First-principles data

When the complex formed by carbon replacing nitrogen and calcium replacing aluminum in aluminum nitride (AlN) (charge +1, spin 1/2, about Cs symmetry, nucleus: N with 3 Al at 1.90 to 1.94 Å and 1 Ca at 2.23 Å, with the most spin) is calculated with HSE06 (remark: this charge is never the stable one), the ¹⁴N isotropic hyperfine coupling constant is 22.4 MHz, the dipolar hyperfine coupling T of ¹⁴N (A∥ = A_iso + 2T) is 35.1 MHz, the ¹⁴N quadrupole coupling constant e²qQ/h is 5.11 MHz, the asymmetry parameter η is 0.00, the spin-up minus spin-down electron count in the atom's Voronoi cell is 0.742 electrons and the N_s↑ − N_s↓ in the atom's PAW sphere is 0.017 electrons.